| compound | symmetry | case | method | remark | result | experiment |
|---|---|---|---|---|---|---|
| ZnVCaF6 | P312, trigonal | at the lattice parameters of SrVZnF6 | r²SCAN+D3(BJ) | - | maximum site-projected spin moment 2.460 Bohr magnetons | - |
| LiCo2GaO4 | I-42m | - | r2SCAN | - | maximum site-projected spin moment 2.430 Bohr magnetons | - |
| CrZnP2O7 | P1, triclinic | - | PBEsol+U | - | maximum site-projected spin moment 3.749 Bohr magnetons | - |
| barium cuprate | Cmcm, orthorhombic | - | mBEEF | - | maximum site-projected spin moment 0.539 Bohr magnetons | - |
| CrNa2OCl5 | Cm, monoclinic | - | HSE06 | - | maximum site-projected spin moment 1.074 Bohr magnetons | - |
| NaTbO2 | I41/amd | -0.5% biaxial strain in the (001) plane | HISS | - | maximum site-projected spin moment 5.908 Bohr magnetons; elastic strain energy 0.548 meV/atom; average in-plane stress (tensile positive) -1.257 GPa | - |
| CrSe2 | Cmcm | - | LDA | - | maximum site-projected spin moment 0.000 Bohr magnetons | - |
| MgMnSr2O2Se2 | Cm, monoclinic | - | WC | - | maximum site-projected spin moment 4.205 Bohr magnetons | - |
| GaVF6 | R-3, rhombohedral | +1.5% isotropic strain within the (0001) plane | PBEsol+U+SOC | - | maximum site-projected spin moment 1.885 Bohr magnetons; maximum absolute local orbital moment 0.047 Bohr magnetons | - |
| ZrMnCu2S4 | Fmm2, orthorhombic | - | WC | - | maximum site-projected spin moment 4.051 Bohr magnetons | - |
| NiNa2O2 | R-3m, rhombohedral | - | HSE06 | doubtful: it relaxed to a cell whose proportions differ from the given one's by over 8% | maximum site-projected spin moment 1.731 Bohr magnetons | - |
| TiBr2Cl | P1, triclinic | - | HLE17 | - | maximum site-projected spin moment 1.003 Bohr magnetons | - |
| ZnMnSr2O2Se2 | Cm, monoclinic | at the lattice parameters of Sr2MnZnO2S2 | LDA+U | - | maximum site-projected spin moment 4.405 Bohr magnetons | - |
| alpha-molybdenum(III) chloride | - | - | LC-ωPBE | - | maximum site-projected spin moment 2.152 Bohr magnetons | - |
| GdSeF | P4/nmm, tetragonal | at the lattice parameters of GdSF | HSE06 | - | maximum site-projected spin moment 6.977 Bohr magnetons | - |
| copper trifluoride | C2/m, monoclinic | -1.6% isotropic strain within the (001) plane | r²SCAN+rVV10 | - | maximum site-projected spin moment 1.206 Bohr magnetons; elastic strain energy 3.006 meV/atom; average in-plane stress (tensile positive) -2.591 GPa | - |
| manganous oxide | Cmc2_1, orthorhombic | - | TASK | - | maximum site-projected spin moment 4.491 Bohr magnetons | MnO (Fm-3m): ordered moment = 4.58 μB (for Mn) |
| magnetite (triiron tetraoxide) | - | - | r²SCAN+rVV10 | doubtful: the run may have ended in a false, metastable or unconverged electronic or spin state | maximum site-projected spin moment 3.959 Bohr magnetons | ordered moment = 4 μB (powder, for Fe, 298 K, A (tetrahedral) site, room temperature uncertain) |
| FeRbS2 | C2/c, monoclinic | - | r²SCAN+rVV10 | - | maximum site-projected spin moment 3.434 Bohr magnetons | ordered moment = 1.83 μB (for Fe, moment slightly tilted from chain axis) |
| CoAuK2O4 | Pm, monoclinic | - | LDA | - | maximum site-projected spin moment 1.472 Bohr magnetons | - |
| Heusler GaFe2Cr | Fm-3m, cubic | - | r2SCAN | - | maximum site-projected spin moment 2.551 Bohr magnetons | - |
| TlGdS2 | R-3m, rhombohedral | - | LDA | - | maximum site-projected spin moment 6.905 Bohr magnetons | - |
| VSrF6 | R-3m, rhombohedral | +2% isotropic strain within the (11-20) plane | PBEsol+U | - | maximum site-projected spin moment 0.972 Bohr magnetons | - |
| gadolinium orthoaluminate | R-3c, rhombohedral | - | r²SCANh | - | maximum site-projected spin moment 6.882 Bohr magnetons | GdAlO3 (Pnma): ordered moment = 6.1 μB (for Gd, below 0.83 of the Néel temperature, neutron diffraction) |
| BiCoMgK3O6 | C2, monoclinic | - | HSE06 | - | maximum site-projected spin moment 2.721 Bohr magnetons | - |
| MnCaF6 | R-3, rhombohedral | - | HISS | - | maximum site-projected spin moment 2.653 Bohr magnetons | - |
| In3VO4Cl4 | Fmm2, orthorhombic | - | r²SCAN0 | - | maximum site-projected spin moment 1.672 Bohr magnetons | - |
| RuMn2C6As6 | P-31m, trigonal | - | r²SCANh | - | maximum site-projected spin moment 4.343 Bohr magnetons | - |
| MoSrF6 | P312, trigonal | -0.8% isotropic strain within the (11-20) plane | r2SCAN | - | maximum site-projected spin moment 1.278 Bohr magnetons; elastic strain energy 0.174 meV/atom; average in-plane stress (tensile positive) -0.203 GPa | - |
| gadolinium disilicate | C2/m, monoclinic | +1.5% isotropic strain within the (100) plane | mTASK | - | maximum site-projected spin moment 6.778 Bohr magnetons | - |
| Cu2MnSiSe4 | I-42m | -0.8% biaxial strain in the (001) plane | M06-SX | - | maximum site-projected spin moment 4.543 Bohr magnetons | - |
| Rh2CaO6 | P-31m, trigonal | - | r²SCAN+SOC | - | maximum site-projected spin moment 0.976 Bohr magnetons; maximum absolute local orbital moment 0.023 Bohr magnetons | - |